Computed values

We ran r²SCAN on a (101̄1) slab of Y₂RhSi₃ [P6₃/mmc] (Rh-terminated, with 3 Si and 4 Y beneath) and found that its surface energy γ is 1.36 J/m2.

When a (101) slab of ZrMoGe [Pnma] (ZrGe-terminated, with Zr beneath) is calculated with r²SCAN, the surface energy γ is 2.13 J/m2.

When a (101) slab of Ni₃Pt [I4/mmm] (terminated by a half layer of Ni, with Ni and Pt beneath) is calculated with r²SCAN, the surface energy γ is 2.30 J/m2.

We ran r²SCAN on a (112̄0) slab of Sr₂YSbO₆ [R3̄] (O-terminated, with O and O beneath) and found that its surface energy γ is 1.32 J/m2.

When a (001) slab of NiSi₃P₃ [P2₁] (P-terminated, with SiP beneath) is calculated with r²SCAN, the surface energy γ is 1.00 J/m2.

When a (110) slab of L12 Ni₃Ge [Pm3̄m] (terminated by a half layer of NiGe, with 2 Ni beneath) is calculated with r²SCAN, the surface energy γ is 2.15 J/m2.

We ran r²SCAN on a (010) slab of TaW [Cmmm] (TaW-terminated, with TaW beneath) and found that its surface energy γ is 2.95 J/m2.

We ran r²SCAN on a (010) slab of CdZnS₂ [Pmc2₁] (CdS-terminated, with Zn beneath) and found that its surface energy γ is 0.47 J/m2.

When the (10-10) surface of ThNiIn [P-62m] (ending in half a plane of ThNiIn over In) is calculated with r²SCAN, the surface energy γ is 1.39 J/m2.

We ran r²SCAN on the (011) surface of Mg5CrRh6 [Immm] (ending in half a plane of Mg over Rh, Mg and Rh) and found that its surface energy γ is 1.88 J/m2.

When the (100) surface of Y4Co2InGe4 [C2/m] (ending in half a plane of In over Ge) is calculated with r²SCAN, the surface energy γ is 1.19 J/m2.

We ran r²SCAN on a (101̄1) slab of Ag₂GaAlO₄ [P3̄m1] (terminated by a half layer of Ga, with O beneath) and found that its surface energy γ is 1.36 J/m2.

When a (010) slab of Mg₅Ga₂ [Ibam] (Mg-terminated, with Ga beneath) is calculated with r²SCAN, the surface energy γ is 0.86 J/m2.

When a (011) slab of K₂Ca(SO₄)₂·H₂O [P2₁/m] (terminated by H (out of H2O), with O, OH (out of H2O) and O beneath) is calculated with r²SCAN, the surface energy γ is 0.25 J/m2.

When a (100) slab of WMo [Fd3̄m] (terminated by a half layer of WMo, with WMo beneath) is calculated with r²SCAN, the surface energy γ is 3.90 J/m2.

When the (001) surface of Zr4BN2 [Cmcm] (ending in half a plane of ZrB over Zr) is calculated with r²SCAN, the surface energy γ is 2.07 J/m2.

We ran r²SCAN on a (001) slab of Pt₂CuIn [P4/mmm] (terminated by a half layer of CuIn, with 2 Pt beneath) and found that its surface energy γ is 1.59 J/m2.

When a (201̄) slab of CrRh₂Te₄ [C2/m] (Te-terminated, with Rh beneath) is calculated with r²SCAN, the surface energy γ is 0.34 J/m2.

We ran r2SCAN+rVV10 on the (012) surface of LaScC [Pmmn] (ending in LaSc over C) and found that its surface energy γ is 1.04 J/m2.

We ran r²SCAN on a (110) slab of CaNb₂O₄ [Pbcm] (terminated by 2 Nb, with 4 O and Ca beneath) and found that its surface energy γ is 1.76 J/m2.

We ran r²SCAN on a (011̄3) slab of Sc₂C [P3̄m1] (Sc-terminated, with C beneath) and found that its surface energy γ is 1.20 J/m2.

We ran r²SCAN on the (112) surface of SrAu2Sn2 [P4/nmm] (ending in AuSn over Sr2Au2Sn2) and found that its surface energy γ is 0.60 J/m2.

When the (100) surface of Pd5GaP [P4/mmm] (ending in half a plane of Pd2Ga over Pd3P) is calculated with r²SCAN, the surface energy γ is 1.48 J/m2.

We ran r²SCAN on a (001) slab of CuAsSe [Pbcn] (Cu-terminated, with AsSe and Se beneath) and found that its surface energy γ is 0.39 J/m2.